First-principles data

melt-quenched amorphous InGaZnO$_4$ (quench rate 3 K/ps), O atom (bonded to 2 In and 2 Zn; 3.31 Å from the defect) at interstitial H (charge -1; as H on metal; nearest metals Ga at 1.6 Å, In at 2.1 Å, Zn at 2.6 Å, Zn at 3.2 Å and Zn at 3.3 Å)
functional: r2SCAN
remark: not checked against measurements; a learned potential made the glass; usually not the lowest form at this charge; includes a lasting rearrangement of the glass; without the cell's charged background, about 0.2 eV higher per unit of positive charge; with the core hole its sign may differ
initial-state O 1s core-level binding energy shift relative to the O average in the defect-free film: 0.12 eV
O 1s BE shift (initial state only, same atom, defective minus pristine): 0.20 eV